Calculated properties

BaSr3Mg4 in Im-3m | hybrid DFT (HSE06) | electronic density of states near the Fermi level (within about 0.4 eV): 0.805 states/eV per atom | Hill shear modulus: 13.65 GPa | Hill-averaged Young's modulus: 32.94 GPa | highest zone-center phonon frequency of the computed cell: 166.2 1/cm | ΔE$_{mix}$ vs. Pmma BaMg and Pmma SrMg: 9.571 meV atom⁻¹ | VRH Poisson's ratio: 0.206
tetragonal C1 Ga2 S1 in I$\bar{4}$2d, -3.6% biaxial strain in the (100) plane, other dimensions held | DFT (PBEsol) (remark: without LO-TO splitting) | highest optical phonon frequency at Γ: 755 1/cm
Ti2SbP in P63/mmc | hybrid DFT (HSE06) | mean atomic volume: 17.6 Å³ per atom
Mg3HgS4 in P-43m | DFT (r2SCAN) | mean atomic volume: 23.4 Å³ per atom